Simulation summary

With PBEsol, we obtain for TiSnGe2O8 (Cmmm) a conduction-band effective mass of 0.91 m₀.

With PBEsol, we obtain for tetragonal CaMgSi (#129) a density of 2.242 g/cm3, a nearest-neighbor distance averaged over all atoms of 2.856 Å, a lattice constant a of 4.342 Å, a length of lattice vector c of 7.266 Å and a mean distance between the calcium site and the 9 closest atoms of 3.228 Å.